Calculated properties

Hg at the Σ9 symmetric tilt grain boundary with [1-10] tilt axis and (221) habit plane in fcc Al, substituting for Al 1.8 Å from the boundary plane, one solute atom per 0.96 nm² | DFT (r2SCAN) (remark: this method missed its lab check) | solute segregation energy, referenced to a substitutional site in bulk Al (negative values favour segregation) -0.27 eV